First-principles data

V_O + H + F complex near the a-Al$_{2}$O$_{3}$/a-InGaZnO$_{4}$ interface, depth in a-InGaZnO$_{4}$ = 1.5 Å, relative to interface 1 by HSE06 (remark: one site in one model; a nearby site is lower; a lower state of another sort isn't counted; a lower structure may be missing; not checked against measurements) => passivation reaction energy (negative if exothermic) exchanging atoms with H2 molecules and F2 molecules (Fermi level at mid-gap of amorphous InGaZnO4) -5.35 eV, passivation reaction energy (negative if exothermic) from HF (Fermi level at mid-gap of amorphous InGaZnO4) -2.45 eV
hydroxylated α-Al$_{2}$O$_{3}$(0001) termination with 15.3 μ-OH/nm², O atom (in a molecule with no bond to the surface; bonded to C; accepting 2 H bonds from O) of intact adsorbed acetic acid, surface coverage 0.73 nm⁻² by PBEsol ΔSCF on r²SCAN+rVV10 geometries => core-level O 1s binding energy (from the vacuum level of the adsorbate-free surface, calibrated to one measured line) 536.69 eV, core-level O 1s binding-energy shift (relative to the substrate's own line) 2.35 eV
clean (0001) surface of ruthenium, tricarbonyl(trimethylenemethane)ruthenium adsorbed on a full inhibitor layer of C6H6 (bound by C6H6 → C6H6*; 2.5 per nm²), less one molecule per cell,, 1.57 nm² supercell by r²SCAN+rVV10 => shortest distance from the molecule's C to the surface's Ru 1.94 Å, height of the precursor's Ru above the undisturbed layer's top heavy atom 0.1 Å, net Bader charge of the adsorbed molecule -1.48 e
pristine (111) facet of Au, ordered monolayer of the thiol C4H10S (R-SH → RS* + ½ H2, R = butyl) by BEEF-vdW on rev-vdW-DF2 geometries (remark: not checked against measurements; without the metal adatoms that real thiolates bind; without the herringbone reconstruction; a small difference, which magnifies errors) => reaction energy per added molecule (on going from 3.92 to 4.58 per nm², negative if favourable) -0.2 eV, reaction energy per added molecule (on going from 4.58 to 5.49 per nm², negative if favourable) 0.8 eV
wurtzite-structure (B4) CoO(0001) with 5.7 bridging OH per nm², standing in for the native oxide of cobalt, reaction Ru(EtCp)2 → C14H17Ru* + H* (by C-H scission, and then H2O leaves to the gas, taking the surface's OH with it; Ru(EtCp)2 = bis(ethylcyclopentadienyl)ruthenium), 1.40 nm² supercell by optB88-vdW//r²SCAN+rVV10 (remark: not checked against measurements; other bonds change too; this method nearly closes the oxide's gap) => reaction energy (from the separated reactants to the adsorbed products) -0.89 eV, reaction energy (from the separated reactants to the separated products) 0.30 eV, desorption energy of the gaseous product 1.19 eV
a shorted capacitor of wurtzite Al0.67Sc0.33N (0001) between Pt(111) electrodes, 8 cation planes thick, ordered alloy with zigzag chains of the rarer cation, fcc Pt strained to fit the film, abrupt single-domain model, with Si in place of all the outermost cations at its top interface, polarized toward the top interface by LDA on r²SCAN+rVV10 geometries (remark: the same calculation in HSE06 missed its lab check; an electrode reconstructed) => electron barrier (interface that the polarization points away from) 1.37 eV, electron barrier (interface that the polarization points toward) 2.04 eV, hole barrier (interface that the polarization points away from) 1.32 eV, hole barrier (interface that the polarization points toward) 0.66 eV
gaseous PbOF, name: fluorooxolead by PBE0-D3(BJ)//ωB97X-D3(BJ) (remark: not checked against measurements) => vertical ionization energy 10.50 eV, vertical electron affinity 2.31 eV, adiabatic electron affinity 2.68 eV, anion vertical detachment energy 3.03 eV
monoclinic zirconia [P2$_{1}$/c], interstitial In atom (In$_{\mathrm{i}}$), at the global minimum of its migration energy profile by GGA-PBEsol (remark: a rival form or path lies close; not checked against measurements) => relaxation volume (charge +3, Fermi level at the valence band top) 13.0 Å³, relaxation volume (charge +3, Fermi level at the conduction band bottom) 15.9 Å³
amorphous mixed oxide of indium, gallium and zinc in the atomic proportions 2:1:1, O atom (bonded to 3 In; 3.89 Å from the defect) at interstitial H (charge +1; as a hydroxyl; nearest metals Ga at 2.4 Å, In at 2.7 Å, In at 2.8 Å, Ga at 2.9 Å and Zn at 3.0 Å) by HSE06 on r²SCAN geometries (remark: such values missed their lab check; a learned potential made the glass) => quadrupole coupling C_Q of ¹⁷O 5.15 MHz
gas-phase electron–CH$_{2}$FO collision process yielding the CH$_{2}$F⁺ fragment ion, a neutral O atom and 2 free electrons, parent molecule: fluoromethoxy radical by CCSD(T)//ωB97X-D3(BJ) (remark: not checked against measurements) => thermochemical threshold energy at 0 K 13.27 eV
Pca2₁ Hf$_{0.5}$Zr$_{0.5}$O$_{2}$ with 6.25% Sc on cation sites, compensated by vacancies on 1.56% of O sites, (111) thin film under +2% epitaxial strain, equal biaxial, one Hf$_{15}$Zr$_{15}$Sc$_{2}$O$_{63}$ SQS supercell, single-domain, Cartesian 1 along the longest lattice vector of the polar cell, 3 along +P with fluorite as the zero of polarization by r²SCAN (remark: not checked against measurements) => piezoelectric constant e33 -1.26 C/m², piezoelectric constant e31 -2.77 C/m², piezoelectric constant e32 -1.89 C/m², piezoelectric constant e15 -0.42 C/m², piezoelectric constant e24 0.69 C/m²
bare (10-10) face of hexagonal wurtzite ZnO, reaction Zn* + ZrCl4(g) → [1 Zr in Zn's place, with 2 Cl adsorbed]* + ZnCl2(g) at a top Zn atom (originally bonded to 3 O), 1.34 nm² surface cell by RPBE//r²SCAN+rVV10 (remark: not checked against measurements) => reaction energy of the conversion -2.15 eV
Mo_Ru substitutional defect in amorphous Ru$_{46}$W$_{28}$N$_{26}$, mean value over the sites sampled by PBEsol on r²SCAN geometries (remark: not checked against measurements; a learned potential made the glass; only 2 sites gave a value; sites were chosen for an easy hop of the host's atom) => barrier to hop into a neighbouring Ru vacancy 0.83 eV
ZrO$_{2}$ in the tetragonal P42/nmc phase with 3.12% yttrium and 3.12% niobium substitution on the cation sublattice, zero stress, one Zr$_{30}$YNbO$_{64}$ special quasirandom structure (SQS) by HSE06 (remark: not checked against measurements) => calculated band gap (counting any defect levels) 5.12 eV
reaction Rh(Me-amd)* → Rh(CH3NC(CH3)NCH2)* + H* on Rh(111), Me-amd: N,N'-dimethylacetamidinate by harmonic transition-state theory on rev-vdW-DF2 (remark: this method missed its lab check on barriers) => log10 of the forward rate constant in s⁻¹ (200 °C) 8.6, log10 of the forward rate constant in s⁻¹ (300 °C) 9.3, log10 of the forward rate constant in s⁻¹ (400 °C) 9.8, log10 of the backward rate constant in s⁻¹ (300 °C, per site at unit coverages) 5.6
the reaction SiBrN(CH3)2* → SiN(CH3)2* + Br* on Si-terminated TaSi2(10-12) by harmonic transition-state theory on optB88-vdW//rev-vdW-DF2 (remark: the same calculation in rev-vdW-DF2 missed its lab check on barriers) => log10 of the forward rate constant in s⁻¹ (200 °C) 7.3, log10 of the forward rate constant in s⁻¹ (300 °C) 8.3, log10 of the forward rate constant in s⁻¹ (400 °C) 9.1, log10 of the backward rate constant in s⁻¹ (300 °C, per site at unit coverages) 5.5